Computed values

PBE run on FeTa3O6 (P63/mcm) finished: largest atomic magnetic moment = 3.48 μB, Js = 0.00 T, unsigned degree of spin polarisation at EF = 0.0 %, magnetic energy difference ΔE = E_other − EFM (lowest-energy other order) = -9 meV per magnetic atom